{"compound": "zinc blende indium phosphide", "space_group": "F-43m", "system": "Cu_{In} center, N↑ − N↓ equivalent to 1 μB at q = -1 and 0 μB at q = -2", "method": "HISS", "remark": "such values missed their lab check", "Franck–Condon relaxation energy in charge state -1 after a vertical transition from charge state -2 [eV]": 0.14, "Huang-Rhys parameter for charge state -1, from the relaxed geometry of charge state -2": 8.6, "energy of the effective phonon mode at charge -1, 1D configuration coordinate for the -1/-2 transition [meV]": 14, "Franck–Condon relaxation energy in charge state -2 after a vertical transition from charge state -1 [eV]": 0.14, "Huang-Rhys parameter for charge state -2, from the relaxed geometry of charge state -1": 8.7, "energy of the effective phonon mode at charge -2, 1D configuration coordinate for the -1/-2 transition [meV]": 15}
{"compound": "a-InGaZnO (In:Ga:Zn = 1:4:1)", "system": "O atom (neighbours Ga at 1.84 Å (which has 4 O), Ga at 1.87 Å (4 O), Ga at 1.88 Å (4 O); 2.55 Å from the defect) at an O vacancy (charge 0; the missing O was bonded to 3 Ga; nearest metals Ga at 1.4 Å, Ga at 1.7 Å, Ga at 2.4 Å, Ga at 3.5 Å and In at 3.6 Å)", "method": "LAK ΔSCF on r2SCAN geometries", "remark": "not checked against measurements; a learned potential made the glass", "XPS chemical shift ΔEb of the O 1s level relative to its mean in the defect-free film [eV]": 0.90}
{"compound": "[Fe(C5H7O2)(H2O)4]²⁺ + C5H7O2⁻ = [Fe(C5H7O2)2(H2O)2]⁺ + 2 H2O (aqueous)", "system": "ligand, in any protonation state: acetylacetonate", "method": "ωB97M-V/SMD//B3LYP-D4 with no outer waters", "remark": "this method missed its lab check; the method's mean absolute error on like measurements is 9.3 log units", "log10 of the complex formation constant at 25 °C": 21.8, "standard Gibbs energy of reaction (ΔrG°) at 25 °C [kJ mol⁻¹]": -124.3}
{"compound": "monoclinic hafnia", "system": "Nb_{Hf}–Si_{Hf} complex, charge 0, spin 1/2, about C1 symmetry, nucleus: O with 2 Hf at 2.04 to 2.10 Å and 1 Nb at 2.07 Å, 2.07 Å from the atom with the most spin", "method": "PBEsol on HSE06 geometries", "¹⁷O isotropic hyperfine coupling constant [MHz]": 4.07, "anisotropic part b of the ¹⁷O hyperfine interaction (A∥ = a_iso + 2b) [MHz]": -2.92, "quadrupolar coupling constant χ of oxygen-17 [MHz]": -1.35, "integrated spin magnetization in the atom's Voronoi volume [electrons]": 0.033}
{"compound": "a Ga dangling bond (backed by three N) with added H near the interface of Si3N4 on the polar faces of GaN", "system": "0.6 Å into the GaN from interface 1, the Ga face, (0001), of GaN against Si3N4", "method": "HISS", "remark": "one site in one model; a lower structure may be missing; not checked against measurements", "Eb vs. free H atom (EF = Ev + Eg/2 in GaN, > 0 if bound) [eV]": 2.49}
{"compound": "MoP (molybdenum phosphide)", "space_group": "P-6m2", "system": "unsupported 0.84-nm-thick nanosheet with (10-10) faces, made, 6 atomic planes, different top and bottom terminations (top: P), ordered array of 9.7 O adatoms per nm² on the upper surface", "method": "RPBE on rescaled r2SCAN geometries", "remark": "not checked against measurements", "surface binding energy per adsorbed O atom with respect to ½ O2 (negative if favourable, not ZPE-corrected) [eV]": -1.72}
{"compound": "gaseous SeMe2", "system": "name: dimethylselenium", "method": "G0W0@ωB97X-D3(BJ)//ωB97X-D3(BJ)", "remark": "not checked against measurements", "ionisation energy of occupied level 7, counted from the highest, degenerate levels grouped [eV]": 22.8, "ionisation energy of occupied level 8, counted from the highest, degenerate levels grouped [eV]": 24.4}
{"compound": "clean InSb(110)", "system": "reaction Zn(C2H5)2(g) → ZnC2H5* + C2H5* (dissociative adsorption; ZnC2H5 goes to the Sb atom and C2H5 to the In atom) at two bonded surface atoms (bare In and bare Sb), 1.80 nm² cell", "method": "r2SCAN+rVV10", "interatomic distance of the newly created Zn-Sb bond in the reaction product [angstrom]": 2.51, "interatomic distance of the newly created C-In bond in the reaction product [angstrom]": 2.20}
{"compound": "second intermediate in the aqueous cleavage of the Si-Si bond of SiH(SiH3)2-SiH3 (a cluster model of silicon) by HF2⁻", "system": "1 further explicit water, etchant at 1 mol/L, associative path; at this point: with the bond broken and a new group on the center", "method": "ωB97M-V/SMD//B3LYP-D4", "Si-Si Wiberg bond order (bond to the leaving group)": 0.05, "IAO net charge q(Si) of the central atom [e]": 0.67, "IAO-derived partial atomic charge on the Si being displaced [e]": 0.00, "bond order (Wiberg) of the new Si–F linkage": 0.54}
{"compound": "Cs adatom on freestanding h-BN monolayer with one missing hexagonal ring (six atoms)", "method": "HSE06+rVV10 on r2SCAN+rVV10 geometries", "remark": "not checked against measurements; leaving the opening costs more", "permeation barrier across the sheet, referenced to the landing site [eV]": 0.21}
{"compound": "amorphous InGaO_x (In/Ga = 3/1)", "system": "In atom (with a share of the trapped electrons; neighbours O at 2.16, 2.18, 2.25, 2.44 and 2.52 Å; nearest metal In at 3.24 Å; 2.05 Å from the defect) at an O vacancy (charge 0; the missing O was bonded to 4 In; nearest metals In at 1.8 Å, In at 2.0 Å, In at 2.4 Å, In at 2.6 Å and In at 3.3 Å)", "method": "DFT-r2SCAN", "remark": "a learned potential made the glass; it may ionize in a larger cell", "sphere-projected s population difference for the same atom (defective minus defect-free)": 0.09}
{"compound": "Rh (rhodium metal)", "space_group": "Fm-3m", "system": "(430) surface plane, vicinal to (110), no surface reconstruction", "method": "LDA on rescaled PBEsol geometries", "remark": "not checked against measurements", "work function [eV]": 4.94, "measured": "Rh (Fm-3m): work function 5.03 eV (photoelectric)"}
{"compound": "single Cs atom on free-standing monolayer 1H-WS2 with a V_WS6 vacancy complex (one W and its six S neighbours missing)", "system": "adsorbed state, 74-atom supercell of the sheet", "method": "r2SCAN+rVV10", "HOMO energy relative to the vacuum level on the atom's side [eV]": -5.01, "lowest unoccupied molecular orbital (LUMO) energy with respect to the vacuum on the atom's side of the sheet [eV]": -4.75}
{"compound": "a-InGaZnO (In:Ga:Zn = 5:1:3)", "system": "O atom (neighbours Zn at 2.02 Å (which has 4 O), In at 2.04 Å (4 O), Zn at 2.13 Å (4 O), In at 2.23 Å (6 O); 2.51 Å from the defect) at an O vacancy (charge +2; the missing O was bonded to 2 In and 2 Zn; nearest metals In at 2.1 Å, Zn at 2.2 Å, In at 2.6 Å, Zn at 2.8 Å and In at 3.4 Å), broadening of 1 eV, energy axis shifted so the ZnO peak matches experiment", "method": "r2SCAN with a full core hole", "remark": "not checked against measurements; a learned potential made the glass", "O K-edge XAS peak cross-section (1st of 3 peaks) [Mb]": 1.02, "O K-edge absorption cross section at the 2nd of 3 peaks [Mb]": 0.64, "photoabsorption cross-section σ at the 3rd of 3 O K-edge peaks [Mb]": 0.52}
{"compound": "reaction Ru(CH3)Cp(CO)2* → Ru(CH3)(CO)2* + (Cp)* on Ru(0001) precovered with 10.1 H per nm²", "system": "slab cell with a surface area of 1.59 nm²", "method": "harmonic transition-state theory on r2SCAN+rVV10//rev-vdW-DF2", "remark": "the same calculation in rev-vdW-DF2 missed its lab check on clean surfaces' barriers; the search may have missed a lower arrangement of the layer; DFT didn't follow the whole path; may be too fast, as any rise to the separated fragments isn't counted", "lg(k_fwd/s⁻¹) at 200 °C": 6.0, "lg(k_fwd/s⁻¹) at 300 °C": 7.5, "lg(k_fwd/s⁻¹) at 400 °C": 8.5, "decadic logarithm of the reactive sticking coefficient at 300 °C in the absence of blocking by the layer": 0.0}
{"compound": "α-Al2O3(0001) bearing 15.3 bridging OH per nm² (hydroxylated)", "system": "reaction O-BCl2* + H2O → O-BCl(OH)* + HCl (co-reactant's ligand exchange; following O-H* + BCl3 → O-BCl2* + HCl; the grafted B is bonded to one O of the surface), A_cell = 1.37 nm²", "method": "transition-state theory on RPBE//r2SCAN+rVV10", "remark": "r2SCAN+rVV10 missed its lab check on barriers; a lower path may exist", "log10 of the reaction rate per free site (s⁻¹) from the gas phase at 1 Torr and 100 °C": -4.5, "log10 of the reaction rate per free site (s⁻¹) from the gas phase at 1 Torr and 200 °C": -3.4, "log10 of the reaction rate per free site (s⁻¹) from the gas phase at 1 Torr and 300 °C": -2.6, "log10 of the reaction rate per free site (s⁻¹) from the gas phase at 1 Torr and 400 °C": -2.1, "common logarithm of the rate coefficient in s⁻¹ for reaction from the adsorbed state at T = 100 °C": 3.3, "common logarithm of the rate coefficient in s⁻¹ for reaction from the adsorbed state at T = 200 °C": 5.0}